CoIr5 [Cmmm, no. 65] by r2SCAN + SOC → μ_orb of Co (spins ∥ a) 0.063 Bohr magnetons, Co orbital magnetic moment (spin quantization axis along b) 0.053 Bohr magnetons
Mn5MoV6 [Immm, no. 71] by r2SCAN + SOC → Mo orbital magnetic moment (spin quantization axis along b) -0.004 Bohr magnetons, orbital contribution to the Mo magnetic moment with spins oriented along the c axis -0.003 Bohr magnetons
AgCrS3Sn [Cmcm, no. 63] by r2SCAN + SOC → μ_orb of Cr (spins ∥ a) -0.022 Bohr magnetons, Cr orbital magnetic moment (spin quantization axis along b) -0.022 Bohr magnetons
CrB-type CoZr by r2SCAN + SOC → Zr orbital magnetic moment (spin quantization axis along b) -0.013 Bohr magnetons
FeNiPdPt [I-4m2, no. 119] by r2SCAN + SOC → μ_orb of Pd (spins ∥ a) 0.017 Bohr magnetons, μ_orb of Pt (spins ∥ a) 0.113 Bohr magnetons
Fe2PtV [P4/mmm, no. 123] by r2SCAN + SOC → orbital contribution to the V magnetic moment with spins oriented along the c axis -0.020 Bohr magnetons, orbital contribution to the Fe magnetic moment with spins oriented along the c axis 0.054 Bohr magnetons, μ_orb of V (spins ∥ a) -0.014 Bohr magnetons, μ_orb of Fe (spins ∥ a) 0.059 Bohr magnetons
BaF6MoNa [P312, no. 149] by r2SCAN + SOC → orbital contribution to the Mo magnetic moment with spins oriented along the c axis -0.070 Bohr magnetons, Mo orbital magnetic moment (spin quantization axis along [1 −1 0]) -0.068 Bohr magnetons
V3Cr3Ga2 [R32] by r2SCAN + SOC → orbital contribution to the Cr magnetic moment with spins oriented along the c axis -0.011 Bohr magnetons, μ_orb of Cr (spins ∥ a) -0.010 Bohr magnetons